Formula	Space group	Method	Remark	Net magnetic moment [μB per atom]
V2MnRu3	P4/mmm	r2SCAN meta-GGA	not the ground state	0.8